RPBE gives AlAs3GaIn4P3 [Cm, no. 8] (remark: doubtful: it includes the strain energy of another functional's geometry) an energy of mixing from In4Ga2P3As3 and In4Al2P3As3 in the P1 structure of -2.232 meV/atom.